First-principles data

DFT-HSE06 predicts that the S(O)–Ti(Hf) complex in baddeleyite-type hafnium(IV) oxide (charge -1, spin 1/2, on the O site with 3 Hf at a mean 2.08 Å, about C1 symmetry, nucleus: Hf with 7 O at 2.04 to 2.25 Å, 3.24 Å from the atom with the most spin) (remark: hardly checked against measurements for such a metal; the isotropic part lacks core polarization) has a ¹⁷⁷Hf isotropic hyperfine parameter a_iso of 8.17 MHz and a ¹⁷⁷Hf anisotropic hyperfine parameter b (A∥ = a + 2b) of -0.26 MHz.
rev-vdW-DF2 predicts that the band of the bend of OH bonded to Hf (one mode per cell) at the reacting site after the step O-HfCl(OH)2* + H2O → O-Hf(OH)3* + HCl (earlier: HfCl4 binds at O-H and loses Cl as HCl, then H2O replaces the grafted group's Cl with OH, releasing HCl (twice)) on α-cristobalite SiO2(101) surface with 4.9 single silanol groups per nm² (lateral cell size 1.6 nm²) (remark: not checked against measurements; the product may have lower forms; less sure, as it couples to atoms that were held) has an integrated IR absorption intensity per cell, polarised along the surface normal of 9.6 km/mol.